Task: estimate the PET-OMat-S+D3(BJ) (machine-learned potential) result for SrPtBr$_{6}$ (R$\bar{3}$m, rhombohedral).
Answer: lowest zone-center optical phonon frequency (negative if imaginary) -50.10 cm⁻¹

Task: estimate the MACE-MPA-0 (machine-learned potential) result for TaMn$_{2}$AlB$_{4}$ (Pmmm, orthorhombic).
Answer: lowest zone-center optical phonon frequency (negative if imaginary) 133.9 cm⁻¹

Task: estimate the DFT (PBEsol) result for CoNiMn$_{2}$ (P$\bar{6}$m2, hexagonal).
Answer: lowest zone-center optical phonon frequency (negative if imaginary) 76.34 cm⁻¹

Q: What does WC give for Na$_{3}$LuCl$_{6}$ (R$\bar{3}$, rhombohedral)?
A: The lowest zone-center optical phonon frequency (negative if imaginary) is 70.70 cm⁻¹.

Task: estimate the r2SCAN meta-GGA result for Sr$_{3}$As$_{2}$ (Fdd2, orthorhombic).
Answer: lowest zone-center optical phonon frequency (negative if imaginary) 62.16 cm⁻¹

Task: estimate the DFT (PBEsol) result for ScGaAlN$_{3}$ (P3m1, trigonal).
Answer: lowest zone-center optical phonon frequency (negative if imaginary) 134.8 cm⁻¹, average ε$_{∞}$ 8.001 and n$_{avg}$ (long-wavelength limit, mean over directions) 2.829

Q: What does DFT (PBEsol) give for InSiP (R3m, rhombohedral)?
A: The lowest zone-center optical phonon frequency (negative if imaginary) is 46.25 cm⁻¹.

Task: estimate the HSE06 hybrid DFT result for LiHfIrGe (F-43m).
Answer: lowest zone-center optical phonon frequency (negative if imaginary) 167.7 cm⁻¹